First-principles data

cubic Ca26NiO27 (No. 225) / r2SCAN (remark: the magnetic order is undecided) / largest atomic moment: 1.66 μB / magnetisation: 0.03 T / lead of parallel spins over the best other order: 0.0 meV per magnetic atom
Zn3In2S6 (P3m1) / r2SCAN+rVV10 / energy of a vacancy of S in a face: 0.91 eV
tetragonal CoNiPt2 (No. 123), (102) surface plane / r2SCAN / work function: 5.0 eV
MoPt2-type WPt2 / r2SCAN / shear modulus: 148 GPa / Young's modulus: 384 GPa
orthorhombic TaFe2B2 (No. 65) / r2SCAN+rVV10 / volume: 10 Å³ per atom
hexagonal Hf6NiBi2 (No. 189), (10-10) surface plane, non-spin-polarized / r2SCAN / work function: 4.0 eV
rhombohedral Fe3Al (No. 166) / r2SCAN / net magnetic moment: 1.8 μB per atom [measured: Fe3Al (Fm-3m): saturation moment per atom = 1.3 μB]
monoclinic Bi2CoTcO6 (No. 15), (111) surface plane, on: cation / r2SCAN+U (remark: with the H2O split) / adsorption energy of H2O on a metal or metalloid ion: -0.97 eV